B2 CuZr, (001)-plane biaxial strain: -0.75% | r2SCAN | crystal density: 7.467 g/cm³ | average distance from each atom to its closest neighbor: 2.817 Å | minimum distance from Zr to its nearest neighbors: 2.817 Å | maximum distance from Zr to its first-shell neighbors: 2.817 Å | ε_⊥ (normal to the (001) plane): 1.330 %; vs lab value: unstrained CuZr (amorphous): density = 7.3 g/cm³
zincblende AlP | PBE | crystal density: 2.306 g/cm³ | average distance from each atom to its closest neighbor: 2.384 Å | lattice parameter a: 5.506 Å | average nearest-neighbor distance at the 4-coordinate Al site: 2.384 Å; vs lab value: density = 2.4 g/cm³ (cubic, 300 K), a = 5.46 Å (cubic)
Ga2Pb (Fd-3m) | PBE | crystal density: 8.183 g/cm³ | average distance from each atom to its closest neighbor: 3.087 Å | lattice parameter a: 8.256 Å | average nearest-neighbor distance at the 6-coordinate Ga site: 2.919 Å
tetragonal IrCeKO₄ (I4mm) | PBEsol | crystal density: 7.753 g/cm³ | average distance from each atom to its closest neighbor: 2.086 Å | lattice parameter a: 3.926 Å | cell parameter along the c axis: 12.10 Å | first-shell ⟨d⟩ at the Ce site: 2.098 Å
orthorhombic CuNi (Cmmm) | PBEsol | crystal density: 9.368 g/cm³ | average distance from each atom to its closest neighbor: 2.418 Å | lattice parameter a: 2.576 Å | b: 4.094 Å | cell parameter along the c axis: 4.110 Å | minimum pair distance r_min around Ni sites: 2.418 Å
K2TaSbO6 (P4/mmm) | r2SCAN | crystal density: 6.285 g/cm³ | average distance from each atom to its closest neighbor: 2.150 Å | lattice parameter a: 3.985 Å | cell parameter along the c axis: 7.935 Å | average nearest-neighbor distance at the 6-coordinate Sb site: 1.988 Å
tetragonal Ti₂SnSrO₆ (I-42m) | PBE | crystal density: 5.420 g/cm³ | average distance from each atom to its closest neighbor: 2.106 Å | lattice parameter a: 5.549 Å | cell parameter along the c axis: 7.923 Å | average nearest-neighbor distance at the 8-coordinate Sn site: 2.690 Å
tetragonal RuTiCa₂O₆ (P4/mmm) | PBE | crystal density: 4.575 g/cm³ | average distance from each atom to its closest neighbor: 2.089 Å | lattice parameter a: 3.878 Å | cell parameter along the c axis: 7.846 Å | average nearest-neighbor distance at the 12-coordinate Ca site: 2.753 Å
monoclinic In₅BN₃P₃ (Cm) | PBEsol | crystal density: 5.547 g/cm³ | average distance from each atom to its closest neighbor: 2.099 Å | lattice parameter a: 13.65 Å | b: 3.688 Å | cell parameter along the c axis: 8.930 Å | lattice parameter β (conventional cell): 106.4 deg
trigonal AlFeNAs (P3m1) | PBE (remark: not the ground state) | crystal density: 4.517 g/cm³ | average distance from each atom to its closest neighbor: 2.048 Å | lattice parameter a: 3.412 Å | cell parameter along the c axis: 6.261 Å | average nearest-neighbor distance at the 3-coordinate Fe site: 2.018 Å
orthorhombic BAlAs₂ (Pmn2₁) | r2SCAN | crystal density: 4.335 g/cm³ | average distance from each atom to its closest neighbor: 2.168 Å | lattice parameter a: 3.662 Å | b: 7.507 Å | cell parameter along the c axis: 5.229 Å | average nearest-neighbor distance at the 4-coordinate B site: 2.138 Å
hexagonal MoRu₄NbC₆ (P-6m2) | PBEsol | crystal density: 9.250 g/cm³ | average distance from each atom to its closest neighbor: 2.140 Å | lattice parameter a: 2.893 Å | cell parameter along the c axis: 16.47 Å | average nearest-neighbor distance at the 6-coordinate Ru site: 2.145 Å
rhombohedral AgO (R3m) | PBEsol | crystal density: 6.795 g/cm³ | average distance from each atom to its closest neighbor: 2.142 Å | lattice parameter a: 3.501 Å | cell parameter along the c axis: 8.553 Å | average nearest-neighbor distance at the 4-coordinate Ag site: 2.142 Å; vs lab value: AgO (P21/c): density = 7.44 g/cm³ (293 K)
cubic Ca₃SbN (Pm-3m), under uniaxial strain of -1% in the [110] direction | PBEsol | crystal density: 3.864 g/cm³ | average distance from each atom to its closest neighbor: 2.588 Å | minimum distance from N to its nearest neighbors: 2.391 Å | maximum distance from N to its first-shell neighbors: 2.405 Å | average lateral strain: 0.171 %
trigonal TiS₂ (P-3m1) | PBE+D3(BJ) | crystal density: 3.462 g/cm³ | average distance from each atom to its closest neighbor: 2.410 Å | lattice parameter a: 3.359 Å | cell parameter along the c axis: 5.498 Å | average nearest-neighbor distance at the 6-coordinate Ti site: 2.410 Å; vs lab value: density = 3.22 g/cm³ (293 K), a = 3.4, c = 5.69 Å (CdI2 type)
rhombohedral H₂SiMoO₆ (R-3) | PBE | crystal density: 4.785 g/cm³ | average distance from each atom to its closest neighbor: 1.546 Å | lattice parameter a: 4.475 Å | cell parameter along the c axis: 13.33 Å | average nearest-neighbor distance at the 6-coordinate Si site: 1.814 Å